Calculated properties

With DFT-PBEsol, we obtain for LiVO2 (#194) a V/N of 8.0 A^3/atom.
Calculations on Ti2MoAu (#225) with r2SCAN+SOC yield a formation energy per atom of -0.34 eV/atom.